{"formula": "(Be, Si)-codoped GaN in the rocksalt structure (16.7% and 16.7% of cation sites, respectively)", "case": "stress-free, one quasi-random Ga32Be8Si8N48 cell", "xc": "DFT (LDA)", "remark": "the same calculation in r2SCAN+rVV10 missed its lab check", "relative energy (wurtzite phase = 0) [meV per formula unit]": 827.3}
{"formula": "amorphous HfO2 slab bearing 6.7 OH per square nanometer of surface", "case": "band of the antisymmetric Hf-O stretch of OH bonded to two Hf (one mode per cell) at the reacting site before the step O-H* + O-HfCl3* → (O)2HfCl2* + HCl (earlier: HfCl4 binds at O-H and loses Cl as HCl), 1.2 nm² cell", "xc": "DFT-PBEsol", "remark": "not checked against measurements; one small patch, and a learned potential made the glass", "IR intensity per cell with the field normal to the surface [km/mol]": 18}
{"formula": "polar orthorhombic (Pca21) Hf0.5Zr0.5O2 with La on 12.5% of the cation sites and compensating vacancies on 3.12% of the O sites", "case": "clamped to the polar phase's (001) plane at 0% biaxial strain, in its own lowest orientation, one quasi-random Hf14Zr14La4O62 cell", "xc": "DFT-PBEsol", "remark": "not checked against measurements", "energy above the polar Pca2_1 film [meV per formula unit]": 0.0}
{"formula": "substitutional Nb on the Ni site 4.4 Å below the Ni-terminated δ-Ni2Si(100) surface", "case": "axes b < a < c", "xc": "BEEF-vdW on rescaled rev-vdW-DF2 geometries", "remark": "the same calculation in rev-vdW-DF2 missed its lab check on pure metals; the clean slab may be magnetic", "substitution energy of Nb for Ni relative to solid Nb and ferromagnetic bulk Ni [eV]": 0.81}
{"formula": "Si(100)-(2×1) fully terminated by H–Si–Si–NH2 dimers, all oriented the same way along the row", "case": "reaction N-H* + SiH2(NEt2)2 → N-SiH2(NEt2)* + HNEt2 (first ligand exchange), 1.18 nm² cell", "xc": "r²SCAN+rVV10", "equilibrium length of the product's newly created Si-N bond [angstrom]": 1.77}
{"formula": "cubic Zn4SeS3", "sg": "P-43m", "case": "W_i, an ordered alloy", "xc": "r²SCAN with HSE06 band edges", "remark": "a lower state may be missing; spin-orbit coupling matters here, and is left out; less sure for a partly filled d or f shell; an unsure finite-size correction; the host's gap may be too narrow", "(+3/+2) triple donor level above the valence band [eV]": 0.96, "(+3/+2) triple donor level below the conduction band [eV]": 2.07}
{"formula": "gas-phase abstraction Co(Me-amd)2 + CH3 → Co(CH3NC(CH3)NCH2)(Me-amd) + CH4", "case": "Me-amd: N,N'-dimethylacetamidinate", "xc": "PW6B95-D3(BJ)//ωB97X-D3(BJ)", "remark": "the same calculation in ωB97M-V missed its lab check on transition metals' reaction enthalpies; spin-contaminated", "heat of reaction ΔH at 298 K [kJ/mol]": -96.7}
{"formula": "rutile germanium dioxide", "case": "H_i, charge +1, no free-carrier scattering, 1e20 defects/cm³, averaged over directions", "xc": "PBEsol (partly with r²SCAN force constants) + T-matrix and Boltzmann transport", "remark": "the same calculation in r2SCAN missed its lab check on dopants that give free carriers; the defect's scattering is probably a little low", "phononic thermal conductivity kph at 200 K [W/(m·K)]": 68.5, "phononic thermal conductivity kph at 400 K [W/(m·K)]": 29.4, "phononic thermal conductivity kph at 600 K [W/(m·K)]": 18.8}
{"formula": "orthorhombic titanium disilicide (TiSi2)", "sg": "Cmcm", "case": "He_i, most stable site, He next to 5 Si", "xc": "DFT-r2SCAN", "d_min(He-Si) [angstrom]": 1.98, "shortest distance from He to any Si site of the undistorted host lattice [angstrom]": 1.72}
{"formula": "Si–O bond-breaking reaction of the HF2⁻ anion with the silylated oxide or low-κ film model cluster Si(CH2Cl)(CH3)2-OSiH3 in water", "case": "3 further explicit waters, etchant at 1 mol/L, associative path", "xc": "PBE0-D3(BJ)/SMD//B3LYP-D4", "remark": "this method missed its lab check", "Gibbs free energy barrier at 25 °C (largest rise from the reactants or any preceding minimum) [kJ/mol]": 82.9, "log₁₀(k_TST/s⁻¹) per bond (25 °C, [etchant] = 1 M)": -1.7}
{"formula": "gallium zinc oxide (amorphous, 2 Ga per 1 Zn)", "case": "Zn atom (with a share of the trapped electrons; neighbours O at 1.92 and 2.06 Å; nearest metal Zn at 2.42 Å; 1.62 Å from the defect) at an O vacancy (charge 0; the missing O was bonded to 2 Ga and 2 Zn; nearest metals Zn at 1.6 Å, Zn at 1.6 Å, Ga at 1.9 Å, Ga at 2.5 Å and Ga at 3.5 Å)", "xc": "DFT-r2SCAN", "remark": "not checked against measurements; a learned potential made the glass; with the core hole its sign may differ", "initial-state chemical shift of the Zn 1s binding energy from its mean in the defect-free film [eV]": 1.55, "Zn 1s binding energy shift in the initial-state approximation, relative to the same atom without the defect [eV]": 0.72}
{"formula": "pristine Al(111)", "case": "ordered monolayer of the amine C18H39N (R-NH2 → RNH2*, R = octadecyl), 4.84 molecules per nm², 1 per cell", "xc": "BEEF-vdW on rev-vdW-DF2 geometries", "remark": "not checked against measurements; a thicker slab binds a little more weakly", "energy of reaction per attached molecule starting from the unfunctionalised substrate and the gas (negative if downhill) [eV]": -1.40}